Simulation summary

SnSi13 [R3], cobalt substituting for silicon (CoSi) (site 4 of 5), 1 out of 26; r2SCAN; unit cell dimension a 10.26 Å; c 9.518 Å; average of the 4 shortest interatomic distances from the doping site 2.282 Å; volume change per atom -1.501 %
rock-salt HfC [Fm-3m], Zr substituting for Hf, 1 in 16; LDA; unit cell dimension a 4.583 Å; average of the 6 shortest interatomic distances from the doping site 2.305 Å; volume change per atom 0.285 %
Cr3Si [Pm-3n], As substituting for Si, 25% As; PBE; unit cell dimension a 4.530 Å; average of the 12 shortest interatomic distances from the doping site 2.555 Å; volume change per atom 1.229 %
Mg3ZnSe4 [Cm]; r2SCAN; unit cell dimension a 15.32 Å; unit-cell parameter b 4.156 Å; c 7.208 Å; density 3.723 g/cm3; mean NN distance 2.513 Å; β angle of the conventional unit cell 118.0 deg
Li2Ag [R3m]; PBE; unit cell dimension a 2.964 Å; c 20.82 Å; density 3.829 g/cm3; mean NN distance 2.797 Å; minimum distance between any two atoms 2.797 Å
MnCuAl4 [I422]; PBE; unit cell dimension a 5.931 Å; c 5.250 Å
WMo2ReS8 [Pm]; PBE+D3(BJ); unit cell dimension a 6.271 Å; unit-cell parameter b 3.139 Å; c 10.83 Å; density 6.651 g/cm3; mean NN distance 2.398 Å; β angle of the conventional unit cell 106.6 deg
Ba2ZrTiO6 [P4mm], arsenic substituting for oxygen (AsO) (next to 1 Ti), 1 out of 24; PBEsol; unit cell dimension a 5.753 Å; c 4.278 Å; mean shortest interatomic distance from the doping site 2.395 Å; volume change per atom 3.464 %